Calculated properties

asymmetric Σ75 boundary between bcc W grains with (3 -4 0) and (2 -11 10) boundary planes, misorientation 52.2°, with an interstitial O atom, site 3 of 117, sorted from most to least stable with an ML potential, 0.66 solute atoms nm⁻²
functional: DFT-PBEsol
remark: not checked against measurements
ΔE<sub>seg</sub> (reference: solute at its most stable site in bulk W, negative = favourable): -3.18 eV